formula & case & theory & remark & result \\
\hline
2-atom cobalt cluster on the α-cristobalite SiO₂(101) surface functionalized with 4.9 Si-CH₃ groups/nm² & lowest form found, unreacted with the surface & HSE06+D3(BJ)//r²SCAN+rVV10 & the same calculation in r2SCAN+rVV10 missed its lab check; rests on an intact structure that is metastable against reacting with the surface; the program warned about an electronic state & binding energy per atom against isolated adatoms (positive if bound) 0.77 eV; energy to detach one atom as an isolated adatom 1.53 eV \\
a 6-atom Sn cluster on monolayer MoS2 & lowest form found, unreacted with the surface & DFT (PBEsol) & the same calculation in r2SCAN+rVV10 missed its lab check & binding energy per atom against isolated adatoms (positive if bound) 1.77 eV; energy to detach one atom as an isolated adatom 2.52 eV; energy to split into adsorbed clusters of 4 and 2 atoms 2.91 eV; energy to split into adsorbed clusters of 3 and 3 atoms 2.97 eV \\